DFT results

[r2SCAN with HSE06 band edges] cubic GaAl3P4 [P-43m], interstitial Si, ordered alloy (remark: a lower state may be missing): (2+/0) defect level above the top of the valence band = 1.26 eV, (2+/0) defect level below the bottom of the conduction band = 1.04 eV
[r2SCAN+rVV10] C3≡Si• dangling bond near the Al2O3/4H-SiC(0001) interface, 0.8 Å into the 4H-SiC from interface 1, the Si face, (0001), of 4H-SiC against Al2O3, total charge 0, reaction: Si• + NH3 → Si-NH2 + H (remark: one path at one site in one model; an end point may not be fully relaxed; more than one step, with one saddle converged; the path dips below its start; not checked against measurements): energy barrier from the initial state to the transition state = 0.56 eV
[harmonic transition-state theory on rev-vdW-DF2] decomposition of surface-bound (CH3)2NNH2 to surface-bound CH3N(CH2)NH2 and H on Ir(111) with 7.8 coadsorbed Cl atoms per nm², periodic surface cell of 1.03 square nanometres (remark: this method missed its lab check on clean surfaces' barriers; the search may have missed a lower arrangement of the layer; any barrier to entering the layer is left out; may be too fast, as any rise to the separated fragments isn't counted): log10 of the reactive sticking coefficient at 300 °C, neglecting site blocking by the layer = -1.6
[r2SCAN-D4/SMD//B3LYP-D4] the aqueous cleavage of the Si-N bond of Si(NHSiH3)2(NH2)-NHSiH3 (a cluster model of silicon nitride) by OH⁻ with N(CH3)4⁺, 3 further explicit waters, etchant at 1 mol/L, its parts already together, associative path (remark: this method missed its lab check; in ωB97M-V/SMD it lies below a neighboring minimum, so is no barrier from that side): ΔG‡ for Si-N bond cleavage via TS3 measured from the separated reactants at 25 °C = 38.7 kJ/mol